Calculated properties

One CO molecule in GeSe2 glass was studied in r2SCAN on r2SCAN+rVV10 geometries (remark: not checked against measurements; a learned potential made the glass; in some cells a lower path may be missing, or counted from a lower form of the glass, or one of the path's saddles is unconfirmed, so the barrier may be too low, or what the saddle joins is unconfirmed, or the top is approximate, as no saddle converged), where its median diffusion activation energy E_D (5 cells, maximum along the most favourable pathway through the glass, measured from the most stable site) equals 0.75 eV.